{"formula": "NaTa2O6", "sg": "Fd-3m", "xc": "r²SCAN", "density of electronic states g(E) within roughly 0.4 eV on either side of the Fermi level [states/eV per atom]": 0.536}
{"formula": "WMoRu6", "sg": "P-6m2", "xc": "rVV10", "density of electronic states g(E) within roughly 0.4 eV on either side of the Fermi level [states/eV per atom]": 1.009}
{"formula": "Ga4As3Bi", "sg": "Pmm2", "xc": "PBEsol", "density of electronic states g(E) within roughly 0.4 eV on either side of the Fermi level [states/eV per atom]": 0.043}
{"formula": "In2MnFeO6", "sg": "P-6m2", "xc": "PBEsol", "density of electronic states g(E) within roughly 0.4 eV on either side of the Fermi level [states/eV per atom]": 0.266, "spin polarization near the Fermi level [%]": -4.61, "maximum spin magnetic moment on a single atom [Bohr magnetons]": 3.883}